Within DFT (r2SCAN), Y2MgPdO6 (yttrium magnesium palladium oxide) (P21/c) is found to have an electrons per atom (filled shells, Y 4d) of 1.2, a band centre from the valence band top (filled shells, Y 4d) of -2.98 eV, an electrons per atom (filled shells, Pd 4d) of 7.9, a band centre from the valence band top (filled shells, Pd 4d) of -3.75 eV, an electrons per atom (filled shells, O 2p) of 5.0 and a band centre from the valence band top (filled shells, O 2p) of -2.46 eV.
Within hybrid DFT (HSE06), Fr3Ru2O8 (francium ruthenium oxide) (R-3m) is found to have a calculated gap of one spin of 4.01 eV.
Within DFT (r2SCAN), Ti3ZnN (Cmcm) is found to have a unscreened plasma energy of free electrons of 3.26 eV, a least unscreened plasma energy over polarisations of 1.73 eV, a lowest plasmon of 15.46 eV, a plasmonic quality −ε1/ε2 at 633 nm of 0.01, a sunlight absorbed by an opaque piece of 46 % and a daylight through a 10 nm film of 26 %.
CeK2Si3O9 (P63/m) was studied in DFT (r2SCAN), where its electrons per atom (filled shells, K 3p) equals 6.0, its band centre from the valence band top (filled shells, K 3p) equals -11.46 eV, its electrons per atom (filled shells, Ce 5d) equals 1.4, its band centre from the valence band top (filled shells, Ce 5d) equals -2.70 eV, its electrons per atom (filled shells, Ce 4f) equals 0.8 and its band centre from the valence band top (filled shells, Ce 4f) equals -1.22 eV.
the Sc-Ir-Pd compound Sc4IrPd3 (P4/mmm) was studied in DFT (r2SCAN), where its interband ε2 (3 eV) equals 4.9 and its interband ε2 (5 eV) equals 15.
Y3Ru4Si12 (yttrium ruthenium silicide) (Cmce) was studied in DFT (r2SCAN), where its calculated band gap equals 0.00 eV.
Within DFT (r2SCAN), Y2ScGaN (P4/mmm) is found to have a formation energy of -1.16 eV per atom.
Within r²SCAN+rVV10, BaCu2Sb4 (Fddd) is found to have a mean Bader charge (Ba) of 1.40 e, a mean Bader charge (Cu) of -0.06 e and a mean Bader charge (Sb) of -0.32 e.
KAm2F8 (C2/m) was studied in DFT (r2SCAN), where its nearest neighbours (Am–F) equals 2.26 Å and its nearest neighbours (K–F) equals 2.78 Å.
SiAs (R-3m) was studied in r²SCAN+rVV10, where its nearest neighbours (Si–Si) equals 2.32 Å and its nearest neighbours (Si–As) equals 2.38 Å.
Within DFT (r2SCAN), Ra3HgNb2O9 (P-3m1) is found to have an electron mass (in the ab plane) of 0.94 m_e and an electron mass (along c) of 1.6 m_e.
monoclinic GaLi3F6 was studied in r²SCAN shifted to the HSE06 gap, where its refractive index at long wavelengths equals 1.40, its electronic permittivity equals 1.96, its refractive index at 589 nm equals 1.40, its birefringence at long wavelengths equals 0.007, its birefringence at 589 nm equals 0.007 and its Abbe number equals 110.